DFT results

[G₀W₀@r2SCAN] KLiO (P4/nmm): theoretical G0W0 band gap = 6.10 eV